DFT results

vanadium on Mo's site in free-standing monolayer 2H-MoS<sub>2</sub> by rev-vdW-DF2 (remark: not checked against measurements) => E<sub>f</sub> (q = 0) relative to bcc V and bcc Mo 0.31 eV